r²SCAN predicts that F6 Ru1 Sr1 [C2, no. 5] has a net magnetic moment μ of 0.0 μ_B/atom. r²SCAN predicts that La3Cr2N6 [I4/mmm] has an avg. Bader vol. (La) of 18.1 Å^3, an avg. Bader vol. (Cr) of 8.4 Å^3 and an avg. Bader vol. (N) of 12.9 Å^3. r2SCAN+rVV10 predicts that PbGe$_{3}$S$_{4}$ [Pm] has a V/N of 22 Å3/atom. GW (G0W0@r2SCAN) predicts that AgVO$_{2}$(SeO$_{3}$) [Pbcm] has a calculated lowest direct bandgap of 2.19 eV, a Z factor at the valence band edge of 0.72, a QP weight at the CBM of 0.70, a calculated band gap including spin-orbit coupling of 2.15 eV and a calculated lowest direct bandgap including spin-orbit interaction of 2.15 eV. r²SCAN predicts that AlTa$_{4}$S$_{8}$ [F$\bar{4}$3m] has a real relative permittivity (n² − k²) at 633 nm of 8.9 and an imaginary dielectric function ε$_{2}$(633 nm) of 4.3. r²SCAN gives Cu$_{3}$Zn [Imm2] an interband ε$_{2}$ at 0.5 eV of 31, an interband ε$_{2}$ at 0.75 eV of 26, an interband ε$_{2}$ at 1 eV of 21, an interband ε$_{2}$ at 1.25 eV of 28, an interband ε$_{2}$ at 1.5 eV of 21 and an interband ε$_{2}$ at 2 eV of 8.7. r²SCAN gives TiMn$_{3}$Co$_{4}$ [Im$\bar{3}$m] a Ti atomic magnetic moment μ(Ti) of -0.79 μB, a Mn atomic magnetic moment μ(Mn) of 3.18 μB and a Co atomic magnetic moment μ(Co) of 1.33 μB. r²SCAN gives BaRuZn$_{2}$Ge [P4/mmm] a stiffness coefficient c$_{11}$ of 187 GPa, a stiffness coefficient c$_{12}$ of 13.3 GPa, a stiffness coefficient c$_{13}$ of 14.9 GPa, a stiffness coefficient c$_{33}$ of 255 GPa, a stiffness coefficient c$_{44}$ of 16.5 GPa and a stiffness coefficient c$_{66}$ of 19.1 GPa. r²SCAN predicts that Sr$_{2}$Zn [I4/mmm] has a V/N of 37 Å3/atom. r²SCAN predicts that Nb$_{10}$Ga$_{3}$Sn$_{3}$ [Fmm2] has an interband ε$_{2}$ at 3 eV of 16 and an interband ε$_{2}$ at 5 eV of 8.1. r2SCAN+U predicts that AgPuO$_{4}$ [C2/m] has a net magnetic moment μ of 0.0 μ_B/atom. r²SCAN gives Cs$_{2}$TcOF$_{5}$ [I4mm] a spin splitting between the valence band edges of 2.77 eV and an opposite-spin conduction band edge above the CBM of 0.77 eV.